Simulation summary

formula, space group, method, result
tetragonal ZrCs₂Br₂F₄, I4/mmm, r2SCAN+rVV10, m_e* (∥ ab) 16 m0; electron effective mass along [001] 5.6 m0
monoclinic MnAg₃O₄, C2/c, r2SCAN+U, m_e* (7° from c*) 1.4 m0; electron effective mass along [010] 1.9 m0; conduction-band effective mass at 7° from the a axis 2.5 m0